Calculated properties

At the transition-state theory with Eckart tunneling on CCSD(T)//ωB97X-D3(BJ) level, the gas-phase protolysis SnClI3 + HI → SnI4 + HCl (remark: the same calculation in ωB97M-V missed its lab check on rates; its basis overbinds saddles with such heavy atoms, so the barrier is probably too low) shows a log10 rate constant (cm3 molecule-1 s-1, 100 °C, high-P limit) of -25.3, a log10 rate constant (cm3 molecule-1 s-1, 200 °C, high-P limit) of -22.8, a log10 rate constant (cm3 molecule-1 s-1, 300 °C, high-P limit) of -21.2 and a log10 rate constant (cm3 molecule-1 s-1, 400 °C, high-P limit) of -20.0. At the LAK on r²SCAN geometries level, an O atom (bonded to 2 Ga and 1 Zn; 3.71 Å from the defect) at an O vacancy (charge +2; the missing O was bonded to 1 Ga and 3 Zn; nearest metals Zn at 2.2 Å, Ga at 2.3 Å, Zn at 2.5 Å, Zn at 2.6 Å and Ga at 3.1 Å) in amorphous oxide with a metal composition of In:Ga:Zn = 1:3:6 (remark: such values missed their lab check; a learned potential made the glass; includes a lasting rearrangement of the glass) shows a ¹⁷O NMR quadrupolar coupling parameter C_Q of 5.27 MHz. According to r²SCAN ΔSCF, Sb at the Al position in rhombohedral perovskite LaAlO$_{3}$ (charge +2, atom: Al with 6 O at 1.87 to 1.93 Å, 3.8 Å from the defect) (remark: such values missed their lab check, which had only other elements) has an Al 2p core-level binding energy shift from the defect-free crystal of 0.31 eV, an Al 2p initial-state CLS vs. defect-free bulk of 0.31 eV and a ΔE$_{B}$(Al 2p) due to final-state effects (vs. the pristine host) of 0.00 eV. According to RPBE//rev-vdW-DF2, HCOOH on (211)-oriented iridium with a preadsorbed MeCp density of 1.6 × 10¹⁴ cm⁻² (1.82 nm² of surface per periodic cell) (remark: the same calculation in rev-vdW-DF2 missed its lab check on clean surfaces) has a ΔE$_{ads}$ (negative for stable adsorption) of -0.32 eV. According to HSE06 on r²SCAN geometries, an O atom (bonded to 1 In, 1 Ga and 2 Zn; 2.81 Å from the defect) at two interstitial H from a split H2 (charge 0; as one H on metal and a hydroxyl; the metals nearest to either H are Zn at 1.7 Å, In at 2.1 Å, Zn at 2.5 Å, Zn at 2.5 Å and In at 2.7 Å) in a-InGaZnO$_{4}$ (cooling rate 270 K/ps) (remark: such values missed their lab check; a learned potential made the glass) has a ¹⁷O NMR quadrupolar coupling parameter C_Q of 5.82 MHz. According to r²SCAN ΔSCF on r²SCAN+rVV10 geometries, a C atom (bonded to 3 H and N; one of 8 alike) of intact adsorbed Mo(NMe2)4 on amorphous HfO$_{2}$ surface with OH at an areal density of 6.7 nm⁻² (surface concentration Γ = 0.84 nm⁻²) (remark: its lab check passed, but had no case like this; one small patch, and a learned potential made the glass; a lower magnetic state wasn't used; at best metastable, as a reacted form is lower) has an E$_{B}$(C 1s) (adsorbate-free surface E$_{vac}$ = 0, calibrated to one experimental line) of 289.96 eV. According to r2SCAN, densified a-SiO$_{2}$ with one extra La atom (charge state +2, averaged over the lowest-energy site in each cell) (remark: this method missed its lab check; the glass is a bond-switching model) has a separation of the lanthanum atom from its closest neighbor of 2.29 Å. At the HSE06 level, Re at the Ga position in monoclinic Ga$_{2}$O$_{3}$ (charge +3, spin 1/2, on the Ga site with 6 O at a mean 2.00 Å, about Cs symmetry, nucleus: Ga with 4 O at 1.81 to 1.92 Å, 3.42 Å from the atom with the most spin, mean of 2 alike) shows a C$_{Q}$(⁶⁹Ga) of 37.1 MHz, an EFG asymmetry (V$_{xx}$ − V$_{yy}$)/V$_{zz}$ of 0.13, a site spin magnetisation (Voronoi-cell integration) of 0.007 electrons, an integrated s spin density inside the atomic PAW sphere of 0.003 electrons, a p-orbital spin population in the atom's PAW sphere of 0.006 electrons and a d-orbital spin population in the atom's PAW sphere of 0.002 electrons. At the PBE0-D3(BJ) on r²SCAN+rVV10 geometries level, the reaction Ti-O + H2S → Ti-SH + H-O of one molecule with one Ti-O bond in amorphous-phase TiO$_{2}$ (for one representative 2.17 Å Ti–O bond, attacked Ti coordinated by 6 O, leaving O by 3 Ti, at 102° and 112° to the breaking bond) (remark: not checked against measurements; a learned potential made the glass; other bonds change too; the search is unsure in glasses with a metal; includes a lasting rearrangement of the glass) shows an energy of the pre-reaction complex relative to the gas-phase molecule and the bare glass of 3.08 eV. According to ωB97M-V//ωB97X-D3(BJ), cleavage of the SbCl(NiPr$_{2}$)–Cl bond in gas-phase SbCl$_{2}$(NiPr$_{2}$) (remark: not checked against measurements) has a bond dissociation energy D_0 of 3.52 eV. At the optB88-vdW//rev-vdW-DF2 level, the elementary step cyclo[CH$_{2}$CH$_{2}$CHCHCH]* → c-C5H6* + H* on RuAl(110) (Al/Ru termination) (remark: not checked against measurements) shows a reaction energy with each species adsorbed separately of -0.44 eV. According to rev-vdW-DF2, a bilayer of α-In$_{2}$Se$_{3}$-type In$_{2}$S$_{3}$ (fourfold side down) on α-In$_{2}$Se$_{3}$-type In$_{2}$S$_{3}$ (fourfold side up) sliding from AcBbA BcCaB to AcBbA CaAbC stacking (layers pressed together at 4 GPa, registry given from bottom to top, anions as capital letters) (remark: not checked against measurements; a layer's own planes slip at some shifts, so it may keep its form only by symmetry) has a lattice parameter fixed to that of the isolated monolayer of 3.891 Å, a change in the electrostatic potential rise from the vacuum below to the vacuum above of -46.6 mV and an out-of-plane 2D switchable polarisation (magnitude of ΔP$_{z}$/2) of 0.206 pC/m. According to PBEsol on r²SCAN geometries, Os at the Nb position in Nb$_{2}$N (P$\bar{3}$1m, #162) (element-rich limits at μ$_{i}$ = μ$_{i}$(pure element) or where a vacancy formation energy reaches zero, other compounds neglected) (remark: not checked against measurements) has a defect formation energy of dissolved Os, Nb-rich chemical potentials, bulk Os reference of 2.64 eV and a defect formation energy of dissolved Os, N-rich chemical potentials, bulk Os reference of 1.03 eV. According to r2SCAN, O at an interstitial site neighboring a vacant Si site in RuSi (Pm$\bar{3}$m, #221) has a ΔV$_{rel}$, 216-site supercell of 2.8 Å3, a distance from the point-defect atom to the closest silicon atom of 1.64 Å, a d(O–vac) of 1.59 Å and a Bader charge on the O point-defect atom of -1.44 e. At the RPBE//rev-vdW-DF2 level, Si$_{2}$H$_{6}$* → SiH$_{3}$SiH$_{2}$* + H*, Ni/Si-terminated NiSi(111), 1.3 iPr-amd nm⁻² precoverage (1.54 nm² cell, iPr-amd: N,N'-diisopropylacetamidinate) (remark: an adsorbed state may be short-lived; the layer rearranges into a higher form than its reference, and a lower one may exist; the barrier may be far too high, as the top wasn't joined to the reactant; no saddle, as the path falls straight to the products; the reactant is unbound in this method, so this means little) shows a proposed-path barrier height above the adsorbed initial state of 0.81 eV. At the RPBE + harmonic transition-state theory on rescaled r²SCAN geometries and vibrations level, diffusion of interstitial F in TiTaN$_{2}$ (I4$_{1}$/amd, #141) (slowest diffusion direction, almost isotropic) (remark: not checked against measurements; the real crystal is probably full of vacancies, unlike this ideal one; most of the impurity would be trapped at vacancies, so a measured diffusivity would be lower) shows a log₁₀ D (D in m²/s) at 100 °C of -19.2, a log₁₀ D (D in m²/s) at 400 °C of -13.8, a log₁₀ D (D in m²/s) at 800 °C of -11.3, an activation energy for diffusion from the Arrhenius slope at 400 °C of 0.90 eV and a log10 of the diffusion pre-exponential factor D$_{0}$ (m²/s) at 400 °C of -7.1. According to ωB97X-D3(BJ), the gas-phase addition Mo((CH3)3CN)2Cl2 + NH3 → Mo((CH3)3CNH)((CH3)3CN)(NH2)Cl2 has a q(Mo) (Hirshfeld, reactant 1) of 0.70 e, a H–N bond length (reacting bond, second reactant) of 1.01 Å and a Mayer bond order of the second reactant's reacting hydrogen–nitrogen bond of 1.00. According to RPBE on r²SCAN geometries, a recoiling Ga atom in GaSb (F-43m) (bonded to 4 Sb, 144-atom cell at 0 K, kicked along [0.34 0.92 -1], 49° from pointing at a bonded neighbour, on a line that passes 1.1 Å from the Ga atom 4.2 Å ahead, one trajectory after a recoil of 6.91 eV) (remark: not checked against measurements) has a trajectory's peak potential energy above that of the defect-free crystal of 5.22 eV. At the PBE0-D3(BJ)//ωB97X-D3(BJ) level, the formation of PtH(GeH3)Cl2(CO)2 from PtCl2(CO)2 and GeH4 by gas-phase oxidative addition (remark: the same calculation in ωB97M-V missed its lab check on activation energies) shows an enthalpy barrier at 298 K with respect to the free reactants on the singlet potential energy surface of 83.1 kJ mol⁻¹. At the rev-vdW-DF2//r²SCAN+rVV10 level, the removal of one surface atom as Ru(g) on initially bare Ru(10-10), after adsorbing 4.4 F per nm² (0.92 nm² cell) (remark: not checked against measurements; an upper bound; its electronic state is in doubt; r2SCAN+rVV10's magnetism here may be an artefact) shows a lowest removal energy found among the sites, with any ligands supplied by the surface of 8.13 eV. According to PBEsol, Ta substituting for Rh at the Σ3 (111)[1-10] symmetric tilt grain boundary in CsCl-type RhAl (one solute atom per 0.61 nm²) (remark: not checked against measurements; the fracture surfaces are metastable) has a ΔW$_{sep}$ per solute atom (Rice-Wang), as-cleaved solute site, negative for embrittlement of 0.58 eV. At the RPBE level, P at the coincidence interface of Cu(111) with C-terminated 3C-SiC(-1-1-1) (one solute atom per 0.72 nm², matched at 13:9 surface cells, rotated by 13.9°, SiC strained by -1.4% and -1.4%) (remark: not checked against measurements; an idealized interface, with no sites tried inside the SiC) shows a ΔE$_{seg}$ for the most stable segregation site, bulk Cu substitutional reference (negative = attractive) of -0.76 eV. According to r²SCAN+rVV10, anatase-phase TiO$_{2}$ in which 1 Ga and 1 V replace Ti atoms in a cell of 16 formula units (lowest-energy config. found, stress σ = 0) (remark: this method missed its lab check; these methods wrongly put other TiO2 phases below rutile) has an energy difference ΔE relative to the rutile structure of 20.1 meV per formula unit. At the r²SCAN+rVV10 level, a wurtzite-phase Al$_{0.67}$Sc$_{0.33}$N(0001) layer between two aluminum (111) contacts held at the same potential (8 cation planes thick, ordered alloy with zigzag chains of the rarer cation, fcc Al strained to fit the film, abrupt single-domain model, polarized from bottom to top, with one N vacancy in the layer of cation plane 3 from the bottom, one per 55 Å², neutral cell, planes counted from the interface that the polarization points away from) (remark: not checked against measurements; an electrode reconstructed) shows a shift of the local bands in cation layer 1 caused by the defect, measured from the Fermi energy of -0.18 eV, a shift of the local bands in cation layer 2 caused by the defect, measured from the Fermi energy of -0.27 eV, a shift of the local bands in cation layer 3 caused by the defect, measured from the Fermi energy of -0.67 eV, a shift of the local bands in cation layer 4 caused by the defect, measured from the Fermi energy of -0.41 eV, a shift of the local bands in cation layer 5 caused by the defect, measured from the Fermi energy of -0.33 eV and a shift of the local bands in cation layer 6 caused by the defect, measured from the Fermi energy of -0.23 eV. At the PBEsol on HSE06 geometries level, Sc on Hf's site next to interstitial H in HfZrO4 (Pc) (polar orthorhombic phase, Hf and Zr in alternate (001) planes, charge +1, spin 1/2, about C1 symmetry, nucleus: O with 1 Hf at 2.03 Å, 1 Sc at 2.11 Å and 1 Zr at 2.16 Å, 2.65 Å from the atom with the most spin) shows a ¹⁷O A$_{iso}$ of -7.34 MHz, an electron–nuclear dipolar coupling constant T for ¹⁷O (A∥ = A$_{iso}$ + 2T) of -17.4 MHz and a site spin magnetisation (Voronoi-cell integration) of 0.112 electrons. At the r²SCAN+rVV10 level, perovskite BaTiO3 with 1 Ce for Ti in 8 formula units (stress-free, space group R3m, pseudocubic axes a ≤ b ≤ c) (remark: this method missed its lab check; the cell is polar, so this may be a frozen ferroelectric's response) shows a wavenumber of the soft transverse optical phonon polarised along a of 161 cm^-1, a soft-mode frequency along the b axis of 161 cm^-1, a frequency of the soft mode polarized along c of 161 cm^-1, a soft-mode dielectric strength normalised to the sum over all polar phonons (E ∥ a) of 0.22, a relative weight of the soft mode in the phonon part of the permittivity (E ∥ b) of 0.22 and a fraction of the c-axis ionic permittivity due to the soft mode of 0.22. At the RPBE//rev-vdW-DF2 level, the reaction 2 AlH3(N(CH3)3)(g) + WO2Cl2(g) → W(s) + 2 AlCl(g) + 4/3 N(CH3)3(g) + 2 CO(g) + 6 H2(g) + 1/3 N2(g) (remark: this method missed its lab check, putting depositions too far uphill) shows a ΔE$_{rxn}$ (electronic) of 5.12 eV, a reaction Gibbs energy at 200 °C with all gaseous species at partial pressures of 1 bar of -1.28 eV, a reaction Gibbs energy at 300 °C with all gaseous species at partial pressures of 1 bar of -2.43 eV and a reaction Gibbs energy at 400 °C with all gaseous species at partial pressures of 1 bar of -3.58 eV. According to HSE06, Fe at the Ga position neighboring a vacant Ga site in GaN (total spin moment of 3 μB in the +1 charge state and 2 μB in the 0 charge state) (remark: the spin is unsure; may be a broken-symmetry spin state; such values missed their lab check) has a relaxation energy in charge state +1, from the equilibrium geometry of charge state 0 of 0.50 eV, a Huang–Rhys factor for lattice relaxation after the charge-state change 0 → +1, evaluated in charge state +1 of 12, an effective vibrational energy ħΩ of the charge +1 state along the +1/0 configuration coordinate of 32 meV, a relaxation energy in charge state 0, from the equilibrium geometry of charge state +1 of 0.35 eV, a Huang–Rhys factor for lattice relaxation after the charge-state change +1 → 0, evaluated in charge state 0 of 9.2 and an effective vibrational energy ħΩ of the charge 0 state along the +1/0 configuration coordinate of 28 meV. According to HSE06 (relaxed in HSE06), an O vacancy in amorphous In-Sb oxide (In:Sb = 5:1) (mean over sites) (remark: a learned potential made the glass; probably too shallow; leaves out levels buried in the valence band, so may be too shallow; some of its traps are shallow in r2SCAN, and may ionise in a larger cell) has an ε$_{def}$ − E$_{CBM}$ (occupied Kohn-Sham level), q = 0 of -1.11 eV. According to DD-RSH-CAM, Sc at the Nb position in zeta-Nb$_{2}$O$_{5}$ has a classical barrier for electron capture by multiphonon emission at a center of charge -1 of 0.16 eV and an emission peak energy for radiative electron capture in charge state -1 of 1.06 eV. At the HSE06 at r²SCAN's lattice level, Al on Y's site next to a vacancy of O in cubic Y2O3 (Ia-3) (charge 0, C1 symmetry) shows a mean Al–O distance (defect Al to 3 O neighbours) of 1.863 Å. At the r2SCAN level, a Ga atom (bonded to 4 O and 1 H; to 4 O without the defect; 1.76 Å from the defect) at an O vacancy with one H 3.7 Å away (charge -1; as H on metal; the missing O was bonded to 1 In, 1 Ga and 2 Zn; the metals nearest to the vacant site are Zn at 1.6 Å, In at 2.0 Å, In at 2.2 Å, Zn at 2.3 Å and Ga at 3.0 Å) in amorphous oxide with a metal composition of In:Ga:Zn = 4:2:3 (remark: not checked against measurements; a learned potential made the glass; it may ionize in a larger cell; metals trap two of the electrons, and in HSE06 such forms are almost never as stable as charge +1; without the cell's charged background, about 0.2 eV higher per unit of positive charge; with the core hole its sign may differ) shows a Ga 1s XPS binding energy shift (initial-state approximation) referenced to the mean of all Ga sites in the defect-free film of 0.17 eV and a change in the atom's initial-state Ga 1s binding energy on introducing the defect of -0.13 eV.